Simulation summary

cyclo[CH2CH2CH2CHCHCH]* → chd* + H* on Ru(0001), chd: 1,3-cyclohexadiene
functional: optB88-vdW//rev-vdW-DF2
remark: not checked against measurements
reaction energy (each species adsorbed separately): -0.14 eV

bare β-Si3N4(0001), etch step COF2(g) → COF (on 1 N and 1 Si) + F (on 1 Si) (COF2 breaking its C-F bond), 1.50 nm² cell
functional: r2SCAN+rVV10
remark: not checked against measurements; the surface is metastable, as it has a lower form
reaction energy (from the separated reactants to the product): -6.26 eV

reaction Sc(Cp)* → Sc* + (Cp)* on Sc/Si-terminated ScSi(010) (axes c < a < b)
functional: r2SCAN+rVV10//rev-vdW-DF2
remark: this method puts whole depositions too far uphill; the program warned about an electronic state
reaction energy (each species adsorbed separately): 1.03 eV

bare W(110), reaction [C4H3N]H* + MoCl5 → [C4H3N]MoCl4* + HCl at a full inhibitor layer of pyrrole (bound by pyrrole → C4H4N* + ½ H2; 4.7 per nm²), 1.48 nm² cell
functional: r2SCAN+rVV10
remark: not checked against measurements; the separated products may be too high
reaction energy (from the separated reactants to the separated products): -0.82 eV